Calculations on a neutral Y atom on In's site in clean InN (10-10) (slab model with a 1.61 nm² lateral cell) with RPBE//r2SCAN+rVV10 (remark: r2SCAN+rVV10 missed its lab check) yield a segregation energy from the sixth atomic layer to the top atomic layer (negative if favourable) of -0.25 eV, a segregation energy from the sixth atomic layer to the second atomic layer (negative if favourable) of -0.04 eV, a segregation energy from the sixth atomic layer to the third atomic layer (negative if favourable) of 0.00 eV and a segregation energy from the sixth atomic layer to the fourth atomic layer (negative if favourable) of 0.01 eV.
Calculations on a neutral Te atom on Ge's site in Ge(110):H (slab model with a 1.36 nm² lateral cell) with RPBE//r2SCAN+rVV10 (remark: r2SCAN+rVV10 missed its lab check) yield a segregation energy from the sixth atomic layer to the top atomic layer (negative if favourable) of -1.24 eV, a segregation energy from the sixth atomic layer to the third atomic layer (negative if favourable) of -0.08 eV, a segregation energy from the sixth atomic layer to the fourth atomic layer (negative if favourable) of -0.05 eV and a segregation energy from the sixth atomic layer to the top atomic layer, with that site's H gone to the gas as ½ H2 (negative if favourable) of -1.73 eV.